GaN:Bi (P63mc, [Bi] = 1.2×10²¹ cm⁻³, 2.78% of N sites) (neutral dopants on a regular lattice, r2SCAN cell of the dopant-free crystal, SOC off) was studied in HSE06 on r²SCAN geometries (remark: not checked against measurements), where its theoretical mean energy of the lowest Bi p level in the gap (above the valence band edge) equals 0.95 eV, its theoretical bottom of the lowest Bi p level in the gap (above the valence band edge) equals 0.82 eV, its theoretical top of the lowest Bi p level in the gap (above the valence band edge) equals 1.08 eV, its filling of the lowest Bi p level in the gap equals 100 % and its share on Bi of the lowest Bi p level in the gap equals 36 %.